We ran HSE06+D3 on monoclinic ScBi2SbSe6 (space group Cm) and found that its calculated minimum vertical band gap is 1.651 eV and its directionally averaged hole effective mass (harmonic mean) is 0.677 m0.
When triclinic CsSnS3 (space group P-1) is calculated with HISS, the calculated minimum vertical band gap is 3.385 eV. In the lab, it shows a band gap of 2.44 eV (triclinic).
We ran r²SCAN on a (1 1 1)-oriented surface of cubic Ra2Sn (space group Fm-3m) (t_film = 14.7 Å) and found that its calculated minimum vertical band gap is 0.560 eV.
When a (11-20)-oriented surface of trigonal CdTiTeO6 (space group P312) (t_film = 5.2 Å) is calculated with HSE, the calculated minimum vertical band gap is 3.685 eV.
When the (11-20) surface of SrZrPI (space group R3m) (4.0 Å film) is calculated with r²SCAN (remark: doubtful: the gap is so narrow that the bands may be crossed or inverted), the calculated minimum vertical band gap is 0.233 eV.
When a (1 0 0)-oriented surface of tetragonal BeZn3Se4 (space group I-42m) (t_film = 5.5 Å) is calculated with HSE, the calculated minimum vertical band gap is 1.574 eV.
When a (0 1 0)-oriented surface of orthorhombic Sc2S2Te (space group Immm) (t_film = 10.1 Å) is calculated with HISS, the calculated minimum vertical band gap is 2.631 eV.
When the (100) surface of Ta2InSe2S2 (space group Imm2) (6.8 Å film) is calculated with TM (remark: doubtful: the gap is so narrow that the bands may be crossed or inverted), the calculated minimum vertical band gap is 0.058 eV.